Simulation summary

Task: estimate the r2SCAN+U result for Cu2Co3O4 (P1).
Answer: cell volume per atom 12.4 Å^3/atom

Task: estimate the r2SCAN+rVV10 result for Ag$_2$TiNbS$_4$ (Pmmn).
Answer: formation energy -0.98 eV/atom

Q: What does r2SCAN+U give for AlGeBO$_5$ (Pnnm)?
A: The calculated min. direct gap is 4.98 eV.

Task: estimate the r2SCAN result for Zr$_2$TiN$_4$ (Fd-3m).
Answer: calculated band gap 0.79 eV

Task: estimate the r2SCAN+rVV10 result for NbVS$_3$ (P321).
Answer: maximum local magnetic moment 1.77 μB, magnetic polarization J 0.00 T and energy of the lowest non-ferromagnetic order relative to the ferromagnetic state -24 meV per magnetic atom

Q: What does r2SCAN give for Mg$_2$Ga$_2$O$_3$ (P-3m1)?
A: The D$_{calc}$ is 4.67 g/cc, the decomposition energy (negative if stable) is 245 meV atom⁻¹, the atomisation energy per atom is 4.49 eV/atom and the electronic DOS g(E$_F$) is 0.13 per eV per atom.

Q: What does r2SCAN give for the (112) face of iron palladium (FePd) (I4$_1$/amd)?
A: The E$_{surf}$ is 1.67 J m-2.

Task: estimate the r2SCAN result for Ca$_4$RuO$_6$ (R-3c).
Answer: shear modulus G 60 GPa and modulus of elasticity 153 GPa

Task: estimate the r2SCAN result for HfPt$_4$Al (P4/mmm).
Answer: calculated band gap 0.00 eV

Q: What does r2SCAN give for Na$_{15}$CaIn$_4$O$_9$F$_{11}$ (Pm)?
A: The formation energy is -2.54 eV/atom.

Task: estimate the r2SCAN result for Sc2Pd3PtGa2 (Pn-3m).
Answer: cell volume per atom 15.9 Å^3/atom

Q: What does r2SCAN+rVV10 give for LuY$_3$Cu$_4$Ge$_2$Si$_2$ (Cmcm)?
A: The cell volume per atom is 18.4 Å^3/atom.